DFT results

Au₅In (space group P2/m), (110) surface, 5.7 Å thin film by GGA-PBEsol (remark: doubtful: the cells may differ in a second way, such as a distortion that only some of them made, so their differences needn't come from the stated change) → surface energy 0.9 J/m2
CuBO₂ (space group I-42d), (110) surface, 6.1 Å thin film by GGA-PBEsol → ionization potential 5.3 eV
V4C2PS (space group P-6m2), (11-20) surface, 7.6 Å film by rMS-RPBEl → density of states within about 0.2 eV of the Fermi level 0.716 states/eV per atom
CdZn₂S₂Te (space group P3m1), V_S (q = 0) defect (next to 1 Cd and 3 Zn), 24-atom supercell by HSE → theoretical widest gap near the Fermi level 1.679 eV, theoretical gap between filled and empty levels 1.679 eV
VNi₈ (space group I4/mmm) by MACE-MPA-0 (machine-learned potential) → volume 11 Å³/atom
Sc₅SbTe₅ (space group P-1), V_Te (q = 0) defect (site 2 of 3), relative to the pure elements, supercell of 33 atoms by GGA-PBEsol → formation energy 3.5 eV
TiTa₂Mo₃ (space group P4/mmm) by GGA-PBEsol → volume 16 Å³/atom
Ga2Te5 (space group C2/m), sheet, 2 layers by rVV10 → ionization potential 5.0 eV